Pb(N3)Br (Pnma, No. 62)
functional: r²SCAN+rVV10
magnetization M: 0.0 μ_B/atom